First-principles data

formula	space group	case	theory	result
Cs<sub>2</sub>Ir<sub>2</sub>Cu<sub>4</sub>P<sub>5</sub>	I4/mmm	(001) face	GGA-PBEsol	surface energy 0.34 J/m^2
CoNi<sub>2</sub>Sn<sub>2</sub>S<sub>2</sub>	C2/m	-	r²SCAN	bulk modulus 87 GPa